1. β-Ga2O3 (100) [C2/m]: r2SCAN VBM depth below vacuum 7.31 eV
2. MgZrO3 (11-20) [R3c]: r2SCAN VBM depth below vacuum 6.87 eV
3. zinc-blende GaP [F-43m], (110) surface: r²SCAN+rVV10 VBM depth below vacuum 5.55 eV [measured: ionisation energy = 5.98 eV (single crystal, (110) face, 1x1 surface)]
4. rock-salt BaO (001) [Fm-3m]: r2SCAN VBM depth below vacuum 3.21 eV [measured: BaO (Fm-3m): ionisation energy = 5 eV (photoemission threshold)]
5. Ca3Lu4O9 (01-12) [R32]: r2SCAN VBM depth below vacuum 4.66 eV
6. BaSnS3 (011) [Pnma]: r²SCAN+rVV10 VBM depth below vacuum 5.63 eV
7. Zn2SiO4 (110) [I-42d]: r2SCAN VBM depth below vacuum 7.92 eV
8. Lu4Mg3O9 [R32], (10-17) surface: r2SCAN VBM depth below vacuum 5.63 eV
9. AgAlTe2 [I-42d], (110) surface: r2SCAN VBM depth below vacuum 5.62 eV
10. tetradymite-type Bi2TeSe2 (0001): r²SCAN+D4 VBM depth below vacuum 5.90 eV
11. Zn2GaO2N (10-10) [P6_3mc]: r²SCAN+rVV10 VBM depth below vacuum 5.26 eV
12. CaGa4O7 (111) [C2/c]: r2SCAN VBM depth below vacuum 6.32 eV
13. SrGa2Si2O8 (010) [Pnma]: r2SCAN VBM depth below vacuum 7.24 eV
14. tetragonal NaNbO3 (101) [P4/mbm]: r2SCAN VBM depth below vacuum 6.92 eV